First-principles data

Ba2FeO4 (P2_1/c, No. 14) / r2SCAN+U / per-axis rms displacement of Ba atoms from equilibrium at 0 K 0.039 Å / per-axis rms displacement of Fe atoms from equilibrium at 0 K 0.040 Å / per-axis rms displacement of O atoms from equilibrium at 0 K 0.068 Å